Calculated properties

## alpha-quartz SiO$_{2}$ in P3$_{2}$21, No. 154, vacancy–Hf complex (V$_{O}$–Hf$_{Si}$), charge -1, spin 1/2, about C1 symmetry, nucleus: O with 2 Si at 1.60 to 1.62 Å, 3.58 Å from the atom with the most spin
DFT-HSE06 results
remark: a lower, rearranged state exists
net p spin on the atom (in its PAW sphere): 0.004 electrons